| compound | symmetry | method | mean interband ε2 from 800 to 2500 nm |
|---|---|---|---|
| La6CP2S3 | C2/m | r²SCAN+rVV10 | 2.1 |
| HfNbNi6 | P-6m2, #187 | DFT (r2SCAN) | 31 |
| TiNb2Rh3 | Cmmm, #65 | DFT (r2SCAN) | 50 |
| La2NiGeN | P2_1/m, #11 | DFT (r2SCAN) | 20 |
| Sc3Pd2Si3 | Cmcm, #63 | DFT (r2SCAN) | 30 |
| HfCo2Ir | P4/mmm, #123 | DFT (r2SCAN) | 31 |
| TiIrPtZn | I-4m2, #119 | DFT (r2SCAN) | 13 |
| CaCuSi2 | P2_1/m, #11 | DFT (r2SCAN) | 21 |
| CaIr2ZnSi | P4/nmm, #129 | DFT (r2SCAN) | 35 |
| Pd4Au | Immm, #71 | DFT (r2SCAN) | 45 |
| Ac2Ni2Se | R-3m, #166 | r²SCAN+rVV10 | 17 |
| VFePt2 | P4/mmm, #123 | DFT (r2SCAN) | 46 |